formula	space group	method	remark	result
tetragonal Mn<sub>2</sub>Nd<sub>2</sub>BaO<sub>7</sub>	#139	r2SCAN	-	mean Mn spin magnetic moment including the spin polarization it induces 3.99 Bohr magnetons
tetragonal AuPdTi<sub>2</sub>	#123	r2SCAN	-	mean Ti spin magnetic moment including the spin polarization it induces 0.97 Bohr magnetons
tetragonal PtEuGe<sub>3</sub>	#107	r²SCAN+U	-	mean Eu spin magnetic moment including the spin polarization it induces 6.99 Bohr magnetons
triclinic IrSrF<sub>6</sub>	#2	r2SCAN	Some of its fitted couplings may be false, so none of these values can be relied on	mean Ir spin magnetic moment including the spin polarization it induces 1 Bohr magnetons
Al3CrO6	Pc	r²SCAN+U	-	mean Cr spin magnetic moment including the spin polarization it induces 3 Bohr magnetons
CuGeO3	C2/m	r²SCAN+U+rVV10	-	mean Cu spin magnetic moment including the spin polarization it induces 1 Bohr magnetons
Zn2MnWN4	I-42m	r2SCAN	-	mean Mn spin magnetic moment including the spin polarization it induces 4.93 Bohr magnetons
Sr3Mn2O5Cl2	I4/mmm	r2SCAN	-	mean Mn spin magnetic moment including the spin polarization it induces 3.99 Bohr magnetons
cubic HfAg<sub>3</sub>F<sub>8</sub>	#221	r2SCAN	-	mean Ag spin magnetic moment including the spin polarization it induces 0.33 Bohr magnetons
AcMnTeO6	Cc	r²SCAN+U	-	mean Mn spin magnetic moment including the spin polarization it induces 4 Bohr magnetons
tetragonal V<sub>2</sub>Rb<sub>3</sub>F<sub>7</sub>	#139	r²SCAN+U	-	mean V spin magnetic moment including the spin polarization it induces 3 Bohr magnetons
monoclinic WCrO<sub>4</sub>	#14	r²SCAN+U	-	mean Cr spin magnetic moment including the spin polarization it induces 3 Bohr magnetons; mean W spin magnetic moment including the spin polarization it induces 1 Bohr magnetons